[r2SCAN meta-GGA] trigonal Mg2Hg2STe3 [P3m1]: G_Hill = 12.42 GPa, modulus of elasticity (Hill average) = 33.87 GPa, C11 = 57.66 GPa, C12 = 35.63 GPa, C13 = 28.39 GPa, C33 = 71.83 GPa
[PET-OMat-S (machine-learned potential)] trigonal Ni2CuSn2 [P3m1]: G_Hill = 50.67 GPa, modulus of elasticity (Hill average) = 133.1 GPa, C11 = 191.8 GPa, C12 = 104.4 GPa, C13 = 62.66 GPa, C33 = 227.5 GPa
[SevenNet-0 (machine-learned potential)] Ga3Al2P4Sb [R3m]: G_Hill = 25.49 GPa, modulus of elasticity (Hill average) = 68.02 GPa, C11 = 108.2 GPa, C12 = 51.50 GPa, C13 = 45.47 GPa, C33 = 114.6 GPa
[PET-OMat-S (machine-learned potential)] monoclinic La3Ru2Pb3 [C2/m]: G_Hill = 27.52 GPa, modulus of elasticity (Hill average) = 71.94 GPa, ν_VRH = 0.307, speed of sound (longitudinal, polycrystalline) = 3.240 km/s, shear sound speed (polycrystalline) = 1.710 km/s, ΘD (elastic) = 188.9 K
[MACE-MPA-0 (machine-learned potential)] MgAl2PbO6 [R3]: G_Hill = 83.63 GPa, modulus of elasticity (Hill average) = 214.1 GPa, C11 = 320.1 GPa, C12 = 132.1 GPa, C13 = 85.00 GPa, C33 = 242.8 GPa
[SevenNet-l3i5 (machine-learned potential)] rhombohedral Mg3Al2S5Se [R3]: G_Hill = 17.90 GPa, modulus of elasticity (Hill average) = 46.73 GPa, C11 = 63.62 GPa, C12 = 27.34 GPa, C13 = 26.93 GPa, C33 = 70.64 GPa
[EAM (force field)] triclinic Pt4PdFe7 [P-1]: G_Hill = 45.42 GPa, modulus of elasticity (Hill average) = 126.2 GPa, ν_VRH = 0.389, speed of sound (longitudinal, polycrystalline) = 4.200 km/s, shear sound speed (polycrystalline) = 1.788 km/s, ΘD (elastic) = 259.7 K
[SevenNet-0 (machine-learned potential)] orthorhombic UAu2 [Cmcm] (remark: doubtful: it relaxed to a cell whose proportions differ from the given one's by over 8%): G_Hill = 11.89 GPa, modulus of elasticity (Hill average) = 34.24 GPa, ν_VRH = 0.440, speed of sound (longitudinal, polycrystalline) = 2.659 km/s, shear sound speed (polycrystalline) = 0.869 km/s, ΘD (elastic) = 104.7 K